Simulation summary

Formula; Method; Remark; Formation energy (against CH4(g) and H2(g)) [eV]
CCHCHCCHC adsorbed on Ru(0001); rev-vdW-DF2; this method missed its lab check; 5.24